## Ba<sub>2</sub>N in R-3m
r2SCAN+rVV10 results
average Bader charge of Ba: 0.91 e
average Bader charge of N: -1.82 e

## Tl3NpO6 in Fm-3m
r2SCAN results
calculated direct band gap: 0.37 eV
calculated energy gap including spin-orbit interaction: 0.21 eV

## La<sub>2</sub>MnNiGe<sub>4</sub> in Amm2
r2SCAN results
density of states at the Fermi level: 0.48 per eV per atom

## YScNi<sub>4</sub> in F-43m
r2SCAN results
density of states at the Fermi level: 0.50 per eV per atom

## ordered W<sub>0.75</sub>Mo<sub>0.25</sub> in Cmcm
r2SCAN results
bulk resistivity times mean free path along the axis where the product is largest: 8.58 ×10⁻¹⁶ Ω m²

## UNiB4 in I4/mmm
r2SCAN results
V<sub>zz</sub> at the Ni nucleus: -2.53 ×10²¹ V/m²
EFG asymmetry parameter η at the Ni site: 0.22
magnitude of C<sub>Q</sub>(Ni): 9.92 MHz
highest NQR transition frequency for Ni: 5.00 MHz

## CuAgZn in Imm2
r2SCAN results
reflectance at a wavelength of 450 nm: 54 %
reflectance at a wavelength of 550 nm: 92 %
reflectance at a wavelength of 633 nm: 94 %
reflectance at a wavelength of 650 nm: 94 %

## NaPuO<sub>2</sub>(CO<sub>3</sub>) in P6<sub>3</sub>/mmc
r2SCAN+U results
calculated direct band gap: 2.90 eV
calculated energy gap including spin-orbit interaction: 2.45 eV

## Y<sub>2</sub>Co<sub>3</sub>CuGe<sub>4</sub> in P-4m2
r2SCAN results
Ge 4s electron count per atom (filled states): 1.4
DOS-weighted average of E − E<sub>F</sub> over occupied Ge 4s states: -9.11 eV
Ge 4p electron count per atom (filled states): 3.1
DOS-weighted average of E − E<sub>F</sub> over occupied Ge 4p states: -3.42 eV

## Tl<sub>2</sub>SbCl<sub>5</sub> in C2
r2SCAN+rVV10 shifted to the HSE06 gap results
refractive index at 589 nm in a direction 10° from the a axis: 2.04
n<sub>b</sub>(589 nm): 2.05
refractive index approximately perpendicular to (001) at a wavelength of 589 nm: 2.12

## Ti<sub>3</sub>VMo in P2<sub>1</sub>/m
r2SCAN results
average Bader charge of Ti: 0.82 e
average Bader charge of V: -0.62 e
average Bader charge of Mo: -1.85 e

## Ca<sub>2</sub>La<sub>3</sub>Pd<sub>2</sub> in C2/m
r2SCAN results
elastic constant C<sub>44</sub>: 21.7 GPa
elastic constant C<sub>55</sub>: 13.4 GPa
elastic constant C<sub>66</sub>: 18.8 GPa
elastic constant C<sub>15</sub>: 4.9 GPa
elastic constant C<sub>25</sub>: -0.2 GPa
elastic constant C<sub>35</sub>: 4.6 GPa